Computed values

formula, symmetry, method, C44 [GPa], C55 [GPa], C66 [GPa], C15 [GPa], C25 [GPa], C35 [GPa]
Mo2ScYC3, Cm, r2SCAN, 83.2, 77.9, 88.1, -31.7, -0.9, -5.4